compound; symmetry; system; functional; result
Sc2GeSe; R-3m; -; rev-vdW-DF2; enthalpy of formation -1.31 eV atom⁻¹
ferroelectric NbLiO3; R3c; (0001)-plane biaxial strain: +1%; GGA-PBEsol; "strain-induced change in total energy 1.147 meV/atom; average of the two in-plane principal stresses (tension taken as positive) 2.122 GPa"
PdAg3; Pm-3m; -; r²SCAN; theoretical band gap 0.00 eV
Be4Te3Se; Amm2; (010)-plane biaxial strain: +2%; HISS; V/N 22.4 Å³ per atom